Computed values

Si: silicon with 3 N added and 1 Si removed, in charge state +1, structure c9fbae
functional: r2SCAN
energy from the start: -1.60 eV

BiLiO2 [P4/nmm]
functional: HSE06+D3
calculated band gap: 1.63 eV

ZnMgSe2 [Pna2_1]
functional: r2SCAN+rVV10
formation energy: -1.13 eV/atom

CuDySi3 [I4mm]
functional: r2SCAN
density: 6.25 g/cm³
states at Fermi level: 0.343 per eV per atom